First-principles data

## 4H-SiC [P63mc], F on C's site next to a vacancy of C, on the hexagonal site of C and the quasi-cubic site of C, net spin 1 μB at charge +2 and 0 μB at charge +1, in a metastable form at charge +2
r²SCAN results
remark: it has rearranged away from the named sites; such values missed their lab check
ΔE_rel at q = +2, initial geometry q = +1: 0.55 eV
SHR in charge state +2, from the geometry of charge state +1: 15
effective mode energy in charge state +2, one-dimensional +2/+1 configuration coordinate: 33 meV
ΔE_rel at q = +1, initial geometry q = +2: 0.53 eV
SHR in charge state +1, from the geometry of charge state +2: 13
effective mode energy in charge state +1, one-dimensional +2/+1 configuration coordinate: 35 meV

## wurtzite gallium mononitride [P6_3mc], H interstitial paired with an Al dopant on a Ga site, N↑ − N↓ equivalent to 1 μB at q = 0 and 0 μB at q = -1
HISS results
remark: one charge is never the lowest (negative U); the pair isn't bound at some charges; such values missed their lab check
ΔE_rel at q = 0, initial geometry q = -1: 1.09 eV
SHR in charge state 0, from the geometry of charge state -1: 23
effective mode energy in charge state 0, one-dimensional 0/-1 configuration coordinate: 44 meV
ΔE_rel at q = -1, initial geometry q = 0: 1.29 eV
SHR in charge state -1, from the geometry of charge state 0: 24
effective mode energy in charge state -1, one-dimensional 0/-1 configuration coordinate: 51 meV